LaYTe₃ (Cmcm) was studied in DFT-HSE06, where its net magnetic moment equals 0.00 μB/atom. CuAu-I ordered InGaAs₂ was studied in DFT-HSE06, where its net magnetic moment equals 0.00 μB/atom. Sr₆La₂Bi₃Sb₃ (C2) was studied in DFT-r2SCAN, where its net magnetic moment equals 0.00 μB/atom. Ba₃Ni₆V₂O₈(AsO₄)₄ (P1) was studied in r²SCAN+U+rVV10, where its net magnetic moment equals 0.00 μB/atom. Within r²SCAN+rVV10, DySbTe₃ (R3m) (remark: 4f moments left out) is found to have a net magnetic moment of 0.00 μB/atom. Within r²SCAN+rVV10, Co2NbGa (Fm-3m) is found to have a net magnetic moment of 0.50 μB/atom. When it is measured, the saturation moment per atom is 0.347 μB (at 4.2 or 5 K). Within DFT-r2SCAN, L12-ordered Pt₃Cu is found to have a net magnetic moment of 0.00 μB/atom. Ca₄Ag₃Zn (Pmm2) was studied in DFT-r2SCAN, where its net magnetic moment equals 0.00 μB/atom.